First-principles data

We ran r2SCAN+rVV10 on N,N'-di-tert-butylacetamidine adsorbed on α-cristobalite SiO2(101) with 4.9 single silanols per nm² (not dissociated, surface concentration 0.61E14 cm-2) and found that its shortest H-bond distance r(H···N), surface O-H donor is 1.56 Å, its largest Δr(C–N) upon adsorption is 0.031 Å, its largest C-C bond length change upon adsorption is -0.018 Å and its largest Δr(C–H) upon adsorption is -0.012 Å.

When Me2NNH2 adsorbed on hydroxylated α-Al2O3(0001), with 15.3 bridging OH per nm² (coverage 0.73 per nm², intact) is calculated with r2SCAN+rVV10, the shortest H-bond distance r(H···N), surface O-H donor is 1.79 Å and the largest Δr(N–H) upon adsorption is 0.011 Å.

We ran r2SCAN+rVV10 on Zr(NMe2)4 adsorbed on TiN(111), with a full layer of NH in the places of the next N (not dissociated, surface concentration 0.68E14 cm-2) (remark: an idealized termination) and found that its closest H···N hydrogen-bonding contact, surface N-H as donor is 2.40 Å and its largest Δr(Zr–N) upon adsorption is 0.013 Å.

When SiMe3(NMe2) adsorbed on amorphous Si3N4 with 4.3 NH2 and 4.3 NH per nm² (not dissociated, surface concentration 0.86E14 cm-2) is calculated with r2SCAN+rVV10 (remark: one small patch, and a learned potential made the glass; the surface is metastable, as it has a lower form), the closest H···N hydrogen-bonding contact, surface N-H as donor is 2.11 Å and the largest Δr(Si–N) upon adsorption is 0.018 Å.

When iPrOH adsorbed on Si(100)-(2×1), with one OH and one H on each dimer, and every OH on the same side of the row (not dissociated, surface concentration 0.85E14 cm-2) is calculated with r2SCAN+rVV10, the closest H···O hydrogen-bonding contact, surface O-H as donor is 1.64 Å, the largest Δr(O–H) upon adsorption is 0.015 Å and the largest Δr(C–O) upon adsorption is 0.010 Å.